Crystal, Symmetry, Case, Functional, Remark, Mean electron mass [m_e], experiment
C2H6Br5SeTa, Cmc21, -, r²SCAN+D3(BJ), doubtful, 3.79, -
C26H34N4, P-1, at 2 GPa, HSE06+D3, -, 1.82, -
BaLiSeF, P4/nmm, -, r²SCAN, -, 0.62, -
TiSnPtS6, R3, -, HSE06+D3, -, 1.17, -
C4H5N3O2, P1, -1% uniaxial strain along [010], SOGGA, doubtful, 2.84, -
C2H8FN4O4P, Cc, -2.4% uniaxial strain along [001], r²SCAN+D3(BJ), doubtful, 3.34, -
AgBC4N4, P-43m, -, BLYP, -, 2.84, -
SnB2O3F2, P31m, -, LDA, -, 1.08, -
Ga2STe2, Imm2, -, OFR2, -, 0.31, -
Lu2CCl2, P-3m1, on the lattice of Sc2CCl2, rVV10, -, 0.31, -
C9H7P3, P-1, +1% biaxial strain in the (001) plane, rVV10, doubtful, 1.64, -
C32H30O8S2, P-1, -, HSE06+D3(BJ), doubtful: the result may have an error that comes from the set-up or the analysis, 3.90, -
ordered Hf0.5Zr0.5S2, P-3m1, -, TASK, -, 0.81, -
Rb4F3Br, Pmmm, on the lattice of Cs4F3Br, vdW-DF-cx, -, 0.48, -
SiO2, C2/m, -, r²SCAN+rVV10, -, 0.67, "SiO2 (amorphous): electron mass = 0.5 m_e (film, tunnelling effective mass, thermally grown thin oxide, Fowler-Nordheim tunnelling)"
Ag3NO3Se, R3c, +1% uniaxial strain along [1-100], GGA-PBEsol, -, 0.53, -